Simulation summary

dissociation of adsorbed Ir(CH2CHCH2)(CO)3 into adsorbed Ir(CH2CHCH)(CO)3 and H on O-precovered Ir(111) (7.4 O atoms per nm²), periodic surface cell of 1.61 square nanometres by rev-vdW-DF2 (remark: the barrier may be far too high, as the path may not begin at the reactant's lowest pose) => carbon-hydrogen distance in the activated complex (bond being broken) 1.54 Å, absolute value of the transition-state imaginary frequency, frozen slab 704 1/cm, q_ads(TS), net Bader charge -0.11 e, ΔE_ZPE‡ for the forward reaction -0.15 eV